crystal; symmetry; system; method; result; experimental value
3R graphite (C); -; substitutional Li impurity, 1 out of 50; r2SCAN+rVV10; "a-axis length 2.462 Å; unit-cell parameter c 10.20 Å; average of the 3 shortest interatomic distances from the doping site 2.070 Å"; -
hexagonal diamond Si; No. 194; substitutional Se impurity, 1 out of 36; r2SCAN; "a-axis length 3.853 Å; unit-cell parameter c 6.308 Å; average of the 4 shortest interatomic distances from the doping site 2.529 Å; volumetric strain based on volume per atom 0.723 %"; -
ScB4; P4/mbm; -; r2SCAN; "a-axis length 6.933 Å; unit-cell parameter c 3.904 Å; crystallographic density Dx 3.122 g cm⁻³; ⟨dNN⟩ 1.848 Å; minimum interatomic distance 1.577 Å"; -
Hf3TaS7Se; No. 156; Br substituting for S (site 4 of 7), 1 out of 28; r2SCAN+D3(BJ); "a-axis length 3.602 Å; unit-cell parameter c 23.74 Å; average of the 3 shortest interatomic distances from the doping site 2.840 Å; volumetric strain based on volume per atom 1.496 %"; -
NbWMo2Te8; No. 187; As substituting for Te (site 4 of 4), 1 out of 32; r2SCAN+rVV10; "a-axis length 3.575 Å; unit-cell parameter c 27.99 Å; average of the 3 shortest interatomic distances from the doping site 2.529 Å; volumetric strain based on volume per atom -1.012 %"; -
Ba3SrNb2O9; P-3m1; -; r2SCAN; "a-axis length 5.958 Å; unit-cell parameter c 7.647 Å"; -
L12 PdCu3; Pm-3m; -; r2SCAN; "a-axis length 3.672 Å; crystallographic density Dx 9.963 g cm⁻³; ⟨dNN⟩ 2.596 Å; minimum interatomic distance 2.596 Å"; a = 3.662 Å (α', ordered Cu3Au type)
Ba4Al; No. 87; -; r2SCAN; "a-axis length 11.07 Å; unit-cell parameter c 4.290 Å; crystallographic density Dx 3.639 g cm⁻³; ⟨dNN⟩ 3.535 Å; Al–neighbour distance averaged over the 8 closest atoms 3.535 Å"; -
BaSrZnAs2; No. 36; -; r2SCAN; "a-axis length 4.424 Å; b 17.16 Å; unit-cell parameter c 7.606 Å"; -
Co5PtAl6; No. 65; -; PBEsol; "a-axis length 4.051 Å; b 12.15 Å; unit-cell parameter c 5.754 Å"; -
Ca2N; -; film, in (11-20) orientation,, roughly 7 angstroms thick; PBEsol; "a-axis length 6.178 Å; b 6.669 Å; ⟨dNN⟩ 2.219 Å; distance between the outermost atomic planes 5.361 Å"; -
RhPt4; No. 166; -; r2SCAN; "a-axis length 2.768 Å; unit-cell parameter c 33.90 Å"; -
Ta5NbW6; No. 71; -; r2SCAN; "a-axis length 4.567 Å; b 6.456 Å; unit-cell parameter c 13.66 Å"; -
Mg2CdSe3; No. 9; P substituting for Se (site 2 of 3), 1 out of 18; r2SCAN; "a-axis length 7.319 Å; b 12.82 Å; unit-cell parameter c 7.284 Å; average of the 4 shortest interatomic distances from the doping site 2.557 Å; volumetric strain based on volume per atom -0.269 %"; -
Zr2AgIn; No. 139; Pb substituting for In, 1 out of 8; r2SCAN; "a-axis length 4.427 Å; unit-cell parameter c 8.560 Å; average of the 12 shortest interatomic distances from the doping site 3.121 Å; volumetric strain based on volume per atom 0.430 %"; -
CaLa5Au6; No. 71; -; r2SCAN; "a-axis length 5.317 Å; b 7.497 Å; unit-cell parameter c 15.89 Å; crystallographic density Dx 10.05 g cm⁻³; ⟨dNN⟩ 3.213 Å; minimum interatomic distance 3.204 Å"; -